DFT results

low-density a-InGaZnO$_4$ (ρ = 4.75 g/cm³), Ga atom (with a share of the trapped electrons; neighbours O at 1.80 and 1.93 Å; nearest metal In at 2.66 Å; 1.65 Å from the defect) at an O vacancy holding one H (charge -1; as H on metal; the missing O was bonded to 1 In and 2 Ga; nearest metals Ga at 1.6 Å, Ga at 1.8 Å, In at 2.3 Å, Zn at 3.2 Å and Zn at 3.2 Å)
functional: DFT-r2SCAN
remark: a learned potential made the glass; metals trap two of the electrons, and in HSE06 such forms are almost never as stable as charge +1
change in s-orbital occupation in the atomic sphere relative to the same atom in the defect-free structure: 0.20

reaction Cu(hfac)2* → Cu(hfac)* + hfac* on Al-terminated θ-CuAl2(001), hfac: hexafluoroacetylacetonate
functional: optB88-vdW//rev-vdW-DF2
remark: the same calculation in rev-vdW-DF2 missed its lab check; it probably has a faster way to split
barrier height from the adsorbed reactant to the transition state: 0.29 eV
E$_a$,app (from the gas-phase reactant): -6.31 eV

aqueous oxidation of the Si-Si bond of Si(SiH3)(PH2)(OH)-SiH3 (a cluster model of silicon with phosphorus) by H2O2, 3 more waters included explicitly, 1 mol dm⁻³ etchant, oxidation proceeds stepwise
functional: ωB97M-V/SMD//B3LYP-D4
remark: this method missed its lab check
gas-phase electronic energy component of the Gibbs free energy of activation at 25 °C: 39.7 kJ/mol
solvation part of ΔG$_{act}$ (continuum model, T = 25 °C): 18.9 kJ/mol
contribution of the zero-point energy change to the free energy of activation at 25 °C: -1.2 kJ/mol
thermal enthalpy contribution to ΔG‡ at 25 °C: -0.1 kJ/mol
contribution of the entropy of activation to ΔG‡ at 25 °C (−TΔS‡): 52.9 kJ/mol

gas-phase dissociative electron attachment e⁻ + WF5(OiPr) → WF5 + OiPr⁻
functional: B2GP-PLYP-D3(BJ)//ωB97X-D3(BJ)
remark: not checked against measurements
thermodynamic threshold energy at 0 K: 2.48 eV

the gas-phase ion-pair formation e⁻ + ZnMeBr → ZnBr⁻ + CH3⁺ + e⁻
functional: ωB97M-V//ωB97X-D3(BJ)
remark: not checked against measurements
thermodynamic threshold energy at 0 K: 10.67 eV

layered hexagonal (held flat) GaN with Sc on 8.33% of the cation sites, clamped to the wurtzite phase's (0001) plane at +2% biaxial strain, one quasi-random Ga44Sc4N48 cell
functional: DFT-r2SCAN
remark: not checked against measurements
energy difference from the wurtzite film, E − E$_{film}$(wurtzite): 415.7 meV per formula unit

interstitial Na in amorphous SiOCN containing 11% H, charge state +1, averaged over cells
functional: r2SCAN+rVV10 on r2SCAN geometries
remark: not checked against measurements; the glass is a bond-switching model
barrier to diffuse 10 Å from its lowest-energy site: 0.89 eV

zinc-blende SiGe (F-43m), B on Ge's site next to interstitial H, an ordered alloy, charge -1, spin 1/2, about C3v symmetry, nucleus: Ge with 4 Si at 2.40 to 2.41 Å, 5.87 Å from the atom with the most spin, mean of 3 alike
functional: DFT-HSE06
remark: this charge is never the stable one; probably depends on the cell's size
Voronoi spin population of the atom: 0.016 electrons
s-orbital spin population in the atom's PAW sphere: 0.006 electrons
p-orbital spin population in the atom's PAW sphere: 0.005 electrons

interstitial F in amorphous Ga-Zn oxide (Ga:Zn = 2:1), at a site where it rests at charge -1 as a fluoride ion, with F bonded to Ga at 1.99 Å, Zn at 2.07 Å, Zn at 2.40 Å, Fermi level at the conduction band minimum, against ½F2
functional: DD-PBE0
remark: a learned potential made the glass; not checked against measurements; one site in one model
charged-state formation energy (q = -1): -4.21 eV

near-interfacial V_O (H added) in Si$_4$O$_5$N$_2$/Si(001), z = 0.3 Å into amorphous Si$_4$O$_5$N$_2$, with z = 0 at interface 1
functional: HISS
remark: one site in one model; the same calculation in HSE06 missed its lab check
ε(+1/0) − E$_{VBM}$, Si: 0.86 eV

amorphous SiO$_2$ with 4.1×10¹⁴ OH/cm², reaction Ru(tmm)(CO)3 → Ru(tmm)(CO)2* + CO (Ru(tmm)(CO)3 = tricarbonyl(trimethylenemethane)ruthenium), 1.45 nm² of surface per supercell
functional: rev-vdW-DF2//r2SCAN+rVV10
remark: r2SCAN+rVV10 missed its lab check on barriers; one patch of a glass that a learned potential made; the saddle may be that of another motion; the slab has a lower form
apparent barrier (transition state vs. separated reactants): 1.09 eV

3C-SiC (F-43m), Ga on C's site, charge -1
functional: r2SCAN + T-matrix
remark: not checked against measurements; the defect's scattering is probably a little low; a weak resonance can come from the cell's size
phonon frequency at the scattering resonance: 5.0 THz